Calculated properties

MnNi3SeTe3 in #160 by HSE06 hybrid DFT (remark: doubtful: it includes the strain energy of another functional's geometry) => formation enthalpy 0.03 eV atom⁻¹
AsNbOY in #129 by HSE06 hybrid DFT (remark: doubtful: it includes the strain energy of another functional's geometry) => formation enthalpy -2.06 eV atom⁻¹